Relaxed structures from a DFT study of interstitial Cu at the P core of the 30° Shockley partial in InP (F-43m)

They can include metastable forms and reference structures, such as a clean host or a free molecule. Learned potentials proposed many of the starting structures, and made any amorphous part.

The defect in the dipole's cell (CuIn288P288, charge +3), relaxed in r2SCAN:
577
Lattice="22.3452 -20.4671 0.9988 21.172 20.4671 -0.9253 0 0 16.707" pbc="T T T"
P 13.006 9.784 -0.4
In 27.544 7.233 -0.251
P 27.514 9.785 -0.254
In 15.435 10.624 -0.274
In 29.909 10.647 -0.337
P 15.463 13.189 -0.254
P 17.893 6.387 -0.221
P 25.145 6.377 -0.186
In 20.313 7.227 -0.185
P 20.281 9.781 -0.206
In 22.694 10.625 -0.202
P 22.693 13.181 -0.168
In 17.889 14.035 -0.177
In 25.097 14.027 -0.203
P 22.814 2.967 -0.096
In 17.972 3.839 -0.144
In 25.213 3.825 -0.123
P 17.956 16.598 -0.086
P 25.114 16.583 -0.123
In 20.383 17.464 -0.066
In 15.897 0.439 0.031
In 22.957 0.416 0.045
P 13.558 -0.489 0.083
In 20.712 -2.984 0.178
In 28.004 -2.994 0.25
In 13.56 -3.046 0.288
P 30.525 -7.235 0.399
P 32.966 -3.756 0.377
In 11.171 -6.541 0.491
In 32.944 -6.349 0.491
P 11.215 -4.013 0.507
P 8.738 -7.277 0.621
In 6.331 -3.037 0.725
In 35.416 -3.02 0.806
P 6.372 -0.467 0.826
In 4.033 0.46 0.973
P 42.943 -0.442 1.095
P 35.72 -0.454 1.176
In 40.554 0.432 1.161
P 4.395 2.992 1.23
In 6.834 3.836 1.262
P 6.912 6.384 1.416
In 35.993 3.941 1.466
P 35.98 6.471 1.537
P 9.997 -0.59 1.56
In 33.556 0.679 1.583
In 9.344 7.206 1.604
P 11.849 2.885 1.722
P 33.572 3.16 1.693
In 31.147 7.291 1.713
P 31.135 9.834 1.735
In 11.794 10.658 1.669
P 14.231 6.363 1.771
P 28.761 6.404 1.837
P 16.647 9.777 1.826
In 26.308 10.631 1.84
In 14.335 3.81 1.863
In 28.797 3.856 1.882
P 21.524 6.377 1.911
In 16.665 7.218 1.857
In 23.933 7.227 1.9
P 23.903 9.782 1.884
In 19.07 10.623 1.881
P 19.087 13.183 1.913
P 26.303 13.188 1.873
In 21.502 14.036 1.93
P 19.186 2.974 1.962
P 26.422 2.97 1.973
In 21.598 3.825 1.98
P 21.557 16.596 2.018
In 23.967 17.46 1.993
P 24.197 -0.442 2.132
P 31.394 -0.433 2.101
In 12.366 0.315 2.135
In 19.362 0.426 2.143
In 26.591 0.421 2.108
In 21.946 -16.614 2.238
P 16.96 -0.43 2.189
Cu 9.835 1.625 2.248
P 19.534 -17.479 2.281
P 22.007 -14.059 2.327
In 24.422 -13.206 2.334
In 22.002 -6.39 2.342
P 21.939 -3.835 2.27
In 17.114 -2.984 2.301
In 24.35 -2.994 2.283
In 17.222 -13.172 2.381
P 17.208 -10.626 2.418
P 24.448 -10.649 2.37
In 19.619 -9.785 2.37
In 26.868 -9.806 2.419
P 19.59 -7.232 2.357
P 26.864 -7.244 2.392
In 14.759 -6.404 2.444
P 14.716 -3.846 2.406
P 29.253 -3.83 2.373
In 31.682 -2.993 2.428
In 29.285 -6.4 2.469
In 9.943 -3.083 2.494
P 31.723 -10.689 2.567
In 12.375 -9.805 2.56
P 12.357 -7.255 2.606
P 34.159 -7.23 2.608
In 7.531 -6.435 2.716
In 36.594 -6.418 2.824
P 7.546 -3.872 2.778
P 36.644 -3.845 2.907
In 7.568 0.381 2.871
In 39.092 -3.012 3.001
P 2.966 -0.445 3.092
In 0.578 0.434 3.147
P 39.294 -0.448 3.218
In 36.94 0.483 3.292
P 8.156 2.918 3.322
P 37.106 3.023 3.55
P 10.583 6.348 3.731
In 34.782 7.281 3.651
In 10.685 3.805 3.835
In 32.325 3.951 3.802
P 32.363 6.477 3.793
In 13.019 7.22 3.847
P 13.007 9.788 3.779
In 29.922 10.664 3.83
In 27.545 7.248 3.926
P 27.523 9.8 3.92
In 15.434 10.634 3.905
P 15.453 13.201 3.925
P 15.532 2.959 3.99
P 29.992 3.006 3.987
In 17.965 3.818 4.036
P 17.887 6.372 3.958
P 25.148 6.383 3.987
In 20.308 7.221 3.993
P 20.283 9.777 3.971
In 22.697 10.627 3.976
P 22.706 13.186 4.009
In 17.881 14.037 4
In 25.114 14.038 3.977
P 22.815 2.969 4.075
In 25.209 3.831 4.052
P 17.936 16.6 4.09
P 25.166 16.6 4.058
In 20.36 17.46 4.112
P 27.787 -0.452 4.224
P 20.592 -0.44 4.217
In 22.982 0.42 4.204
In 30.142 0.471 4.164
P 23.133 -17.477 4.325
In 25.552 -16.611 4.329
In 15.696 0.416 4.252
In 18.355 -16.601 4.379
P 25.624 -14.059 4.428
In 20.807 -13.197 4.421
P 23.214 -7.239 4.438
In 18.383 -6.395 4.448
P 18.325 -3.842 4.383
P 25.577 -3.843 4.39
In 20.727 -2.991 4.353
In 27.995 -3.005 4.438
P 13.256 -0.451 4.394
P 18.393 -14.048 4.462
In 28.045 -13.214 4.497
P 28.087 -10.655 4.519
P 20.817 -10.641 4.458
In 16.005 -9.795 4.519
In 23.232 -9.796 4.455
P 15.978 -7.246 4.515
In 25.632 -6.403 4.469
In 13.491 -3.006 4.481
P 13.6 -10.649 4.613
In 30.512 -9.811 4.636
P 30.524 -7.236 4.58
P 32.969 -3.768 4.578
In 11.113 -6.352 4.667
In 32.946 -6.362 4.676
P 11.059 -3.752 4.689
P 8.733 -7.25 4.794
In 6.407 -3.041 4.919
In 35.417 -3.007 4.997
P 6.672 -0.475 5.076
In 4.238 0.425 5.153
P 42.858 -0.445 5.269
In 40.474 0.437 5.335
P 35.692 -0.438 5.361
P 4.462 2.977 5.392
In 6.902 3.811 5.488
P 6.939 6.37 5.574
In 35.983 3.935 5.673
P 35.974 6.467 5.735
In 9.361 7.212 5.807
In 33.533 0.68 5.886
P 33.558 3.163 5.891
In 31.137 7.297 5.892
P 31.131 9.837 5.903
In 11.797 10.661 5.852
P 11.873 2.889 5.967
P 14.238 6.363 5.957
P 28.753 6.407 6.011
In 16.667 7.22 6.035
P 16.65 9.78 5.999
In 26.306 10.62 6.019
P 19.195 2.972 6.138
P 26.406 2.968 6.147
In 14.306 3.803 6.06
In 28.778 3.861 6.078
P 21.527 6.374 6.086
In 23.935 7.222 6.077
P 23.901 9.775 6.061
In 19.073 10.625 6.056
P 19.09 13.185 6.083
P 26.296 13.173 6.056
In 21.505 14.038 6.102
In 21.605 3.822 6.157
P 21.561 16.598 6.182
In 23.97 17.469 6.157
P 16.988 -0.442 6.297
P 24.162 -0.449 6.312
P 31.363 -0.447 6.285
In 19.381 0.424 6.282
In 26.545 0.418 6.288
In 21.929 -16.611 6.416
P 19.514 -17.478 6.46
P 21.998 -14.057 6.504
In 24.412 -13.2 6.514
P 24.443 -10.645 6.546
P 19.585 -7.235 6.542
In 21.997 -6.395 6.523
P 14.719 -3.863 6.541
P 21.931 -3.841 6.455
In 17.112 -2.995 6.46
In 24.341 -2.999 6.463
In 17.216 -13.175 6.567
P 17.204 -10.627 6.605
In 19.615 -9.788 6.552
In 26.864 -9.807 6.6
P 26.86 -7.246 6.57
In 14.763 -6.417 6.604
P 29.244 -3.835 6.557
In 31.673 -3.004 6.628
In 12.104 0.391 6.573
P 31.727 -10.686 6.743
In 12.374 -9.816 6.695
P 12.359 -7.269 6.693
In 29.281 -6.404 6.652
P 34.16 -7.23 6.792
In 7.525 -6.461 6.908
In 9.925 -3.107 6.921
In 36.59 -6.401 7.007
P 7.529 -3.913 7.003
P 36.633 -3.83 7.101
In 39.082 -3.005 7.184
P 2.969 -0.434 7.199
In 0.578 0.437 7.264
In 7.686 0.451 7.264
P 39.267 -0.444 7.41
In 36.896 0.466 7.538
P 8.11 2.963 7.587
P 9.933 -0.633 7.745
P 37.095 3.013 7.746
In 34.764 7.305 7.842
P 10.581 6.326 7.915
In 10.577 3.754 7.972
In 32.32 3.959 8.011
P 32.349 6.491 7.967
In 13.004 7.218 8.023
P 13.008 9.788 7.958
In 29.909 10.637 8.009
P 17.9 6.388 8.134
In 27.542 7.229 8.114
P 20.285 9.782 8.147
P 27.513 9.78 8.1
In 15.436 10.633 8.078
P 15.462 13.199 8.094
P 15.572 2.973 8.162
P 29.982 3.004 8.157
In 17.985 3.838 8.212
In 25.211 3.82 8.241
P 25.143 6.372 8.168
In 20.319 7.228 8.17
In 22.698 10.626 8.153
P 22.697 13.183 8.186
In 17.889 14.039 8.173
In 25.102 14.03 8.153
P 25.125 16.586 8.234
In 30.098 0.464 8.331
P 22.812 2.964 8.258
P 17.955 16.6 8.257
In 20.379 17.467 8.284
P 27.743 -0.454 8.381
P 20.552 -0.435 8.404
In 15.872 0.439 8.396
In 22.955 0.413 8.393
P 23.142 -17.477 8.484
In 25.568 -16.615 8.484
In 20.71 -2.987 8.531
P 13.532 -0.484 8.492
In 18.336 -16.607 8.564
P 18.391 -14.054 8.643
P 25.631 -14.061 8.591
In 20.802 -13.202 8.601
P 20.817 -10.647 8.635
In 23.23 -9.801 8.635
P 23.212 -7.246 8.615
In 18.369 -6.39 8.629
In 25.628 -6.406 8.647
P 18.303 -3.834 8.564
P 25.569 -3.85 8.566
In 13.553 -3.04 8.649
In 27.982 -3 8.619
In 28.058 -13.231 8.664
P 28.091 -10.667 8.691
In 15.99 -9.788 8.701
P 15.96 -7.235 8.699
P 13.574 -10.613 8.794
In 30.513 -9.812 8.814
P 30.524 -7.239 8.758
In 11.177 -6.568 8.836
P 11.229 -4.052 8.848
P 32.976 -3.765 8.761
In 32.944 -6.351 8.856
P 8.74 -7.289 8.972
In 6.341 -3.015 9.093
In 35.416 -2.933 9.19
P 6.383 -0.45 9.235
In 4.051 0.469 9.342
P 42.925 -0.439 9.433
In 40.533 0.43 9.487
P 35.586 -0.385 9.568
P 4.408 3.002 9.586
In 6.856 3.836 9.658
P 6.922 6.389 9.771
In 35.924 3.908 9.861
P 35.97 6.451 9.905
P 9.977 -0.637 9.988
In 9.358 7.207 9.976
In 11.795 10.664 10.028
P 11.905 2.92 10.084
P 33.521 3.135 10.052
P 14.25 6.383 10.126
In 31.136 7.305 10.072
P 31.132 9.843 10.087
In 14.315 3.829 10.211
P 28.761 6.392 10.194
In 16.675 7.231 10.21
P 16.655 9.788 10.175
P 23.904 9.779 10.239
In 19.076 10.631 10.233
In 26.31 10.628 10.197
P 26.304 13.183 10.227
P 19.194 2.975 10.321
P 26.424 2.967 10.333
In 21.605 3.822 10.339
In 28.812 3.838 10.279
P 21.529 6.376 10.266
In 23.938 7.224 10.258
P 19.09 13.19 10.263
In 21.505 14.042 10.282
In 23.971 17.465 10.345
P 31.259 -0.46 10.392
P 21.56 16.601 10.367
P 16.964 -0.428 10.542
P 24.174 -0.448 10.488
In 12.251 0.406 10.492
In 19.366 0.426 10.498
In 26.562 0.416 10.472
P 19.525 -17.482 10.629
In 21.938 -16.617 10.584
P 21.93 -3.842 10.624
In 24.34 -2.999 10.639
P 22.004 -14.062 10.678
In 17.205 -13.182 10.742
In 24.42 -13.212 10.687
P 24.443 -10.656 10.723
In 19.613 -9.791 10.726
P 26.853 -7.257 10.745
P 19.585 -7.238 10.712
In 21.996 -6.396 10.697
P 29.226 -3.85 10.731
In 17.112 -2.982 10.656
In 33.498 0.669 10.684
P 17.203 -10.634 10.775
In 26.863 -9.816 10.771
In 14.757 -6.402 10.799
In 29.271 -6.41 10.826
P 14.716 -3.847 10.761
In 9.962 -3.104 10.829
In 31.639 -2.969 10.776
P 31.727 -10.688 10.922
In 12.376 -9.809 10.918
P 12.36 -7.262 10.961
P 34.163 -7.227 10.967
In 7.532 -6.441 11.067
P 7.56 -3.888 11.128
In 36.596 -6.406 11.172
In 7.82 0.425 11.159
P 36.656 -3.841 11.253
In 39.103 -3.011 11.352
P 2.959 -0.442 11.441
In 0.573 0.437 11.488
P 39.352 -0.459 11.561
In 36.971 0.388 11.643
P 8.138 2.926 11.721
P 37.099 2.965 11.9
In 34.775 7.289 12.011
In 10.592 3.731 12.097
P 10.586 6.311 12.083
P 13.007 9.784 12.133
In 32.377 4 12.173
P 32.349 6.523 12.154
In 13.003 7.213 12.192
In 29.922 10.663 12.187
P 15.538 2.971 12.333
P 30.042 2.971 12.342
P 17.892 6.377 12.31
P 25.153 6.38 12.345
In 20.311 7.225 12.347
In 27.553 7.242 12.285
P 20.286 9.782 12.324
P 27.525 9.795 12.276
In 15.433 10.631 12.253
In 22.7 10.633 12.329
P 15.457 13.195 12.269
In 25.12 14.049 12.327
P 22.822 2.969 12.437
In 17.964 3.821 12.39
In 25.219 3.826 12.415
P 22.711 13.193 12.361
In 17.882 14.035 12.353
P 17.943 16.594 12.443
P 25.184 16.612 12.406
In 30.126 0.397 12.524
In 20.364 17.459 12.463
P 27.745 -0.455 12.587
P 20.598 -0.438 12.574
In 15.682 0.427 12.589
In 22.989 0.419 12.571
P 23.127 -17.476 12.67
In 18.322 -16.618 12.727
In 25.546 -16.611 12.678
P 25.565 -3.852 12.744
P 18.326 -3.84 12.737
In 20.727 -2.99 12.709
P 13.244 -0.437 12.706
P 18.392 -14.06 12.814
P 25.627 -14.057 12.779
In 20.802 -13.205 12.772
In 28.049 -13.21 12.849
P 20.815 -10.648 12.811
In 23.229 -9.802 12.808
P 23.209 -7.246 12.792
In 18.384 -6.393 12.803
In 25.626 -6.409 12.822
In 13.483 -2.99 12.826
In 27.977 -3.002 12.791
P 28.09 -10.65 12.871
In 16.006 -9.792 12.874
P 15.98 -7.244 12.869
P 30.531 -7.229 12.93
P 32.987 -3.737 12.911
P 13.602 -10.639 12.975
In 30.515 -9.803 12.988
In 11.115 -6.356 13.021
In 32.948 -6.326 13.023
P 11.063 -3.765 13.036
P 8.734 -7.253 13.148
In 6.426 -3.005 13.253
P 6.72 -0.442 13.345
In 35.455 -2.982 13.35
In 4.274 0.427 13.477
In 33.599 0.662 13.494
P 42.882 -0.448 13.621
In 40.505 0.433 13.682
P 35.842 -0.473 13.78
P 4.437 2.979 13.751
In 6.871 3.817 13.791
P 6.929 6.376 13.932
In 35.963 3.918 14.002
P 35.986 6.459 14.08
In 9.357 7.207 14.132
P 33.581 3.111 14.224
In 11.794 10.664 14.198
P 11.851 2.898 14.273
P 14.235 6.364 14.303
In 31.137 7.311 14.255
P 31.131 9.85 14.268
In 14.283 3.805 14.386
In 28.817 3.84 14.404
P 21.527 6.377 14.441
P 28.762 6.396 14.368
In 16.664 7.22 14.383
In 23.936 7.224 14.429
P 16.649 9.78 14.351
P 23.902 9.778 14.415
In 19.072 10.626 14.409
In 26.307 10.625 14.37
P 19.09 13.186 14.439
P 26.297 13.178 14.408
P 19.192 2.975 14.494
P 26.43 2.97 14.509
In 21.603 3.824 14.512
In 21.505 14.04 14.454
P 21.563 16.6 14.536
In 23.972 17.471 14.5
P 16.991 -0.438 14.632
P 31.499 -0.376 14.603
In 19.383 0.426 14.632
P 24.176 -0.444 14.684
In 26.565 0.419 14.664
P 19.517 -17.479 14.802
In 21.927 -16.611 14.763
P 21.934 -3.838 14.811
In 17.112 -2.99 14.811
In 24.345 -2.997 14.819
P 22.002 -14.056 14.855
In 17.219 -13.176 14.914
In 24.415 -13.198 14.864
P 24.447 -10.643 14.899
In 19.619 -9.787 14.905
P 19.588 -7.233 14.896
P 26.867 -7.239 14.921
In 22 -6.393 14.877
P 14.718 -3.858 14.884
P 29.261 -3.822 14.897
In 31.675 -2.917 14.931
In 12.122 0.414 14.876
P 17.209 -10.627 14.958
In 26.867 -9.8 14.95
In 14.764 -6.411 14.955
In 29.288 -6.388 14.996
P 31.727 -10.688 15.094
In 12.373 -9.802 15.053
P 12.357 -7.253 15.058
P 34.161 -7.226 15.136
In 7.526 -6.453 15.256
P 7.531 -3.903 15.343
In 9.929 -3.099 15.256
In 36.599 -6.425 15.357
P 36.66 -3.862 15.443
In 39.099 -3.008 15.539
P 2.982 -0.432 15.528
In 0.587 0.436 15.619
In 7.694 0.448 15.558
P 39.353 -0.456 15.782
In 36.997 0.466 15.841
P 8.085 2.965 15.911
P 9.96 -0.608 16.035
P 37.122 3.012 16.075
In 34.772 7.312 16.171
In 10.547 3.765 16.261
In 32.36 3.947 16.287
P 10.572 6.331 16.257
P 32.364 6.482 16.322
In 12.999 7.213 16.365
P 15.552 2.968 16.5
P 30.018 3.008 16.513
In 30.194 0.464 16.632
P 27.822 -0.441 16.749
P 23.131 -17.477 16.839
In 25.552 -16.615 16.835
P 20.553 -0.432 16.759
In 18.357 -16.604 16.91
P 25.627 -14.06 16.946
P 18.305 -3.83 16.915
P 25.587 -3.839 16.92
P 18.402 -14.05 16.992
In 20.811 -13.197 16.952
In 28.052 -13.223 17.012
P 28.089 -10.659 17.046
P 20.824 -10.642 16.989
In 15.994 -9.783 17.049
In 23.237 -9.795 16.987
P 15.962 -7.23 17.05
P 23.221 -7.238 16.969
In 18.372 -6.386 16.98
In 25.638 -6.397 16.998
P 13.579 -10.607 17.146
In 30.513 -9.81 17.162
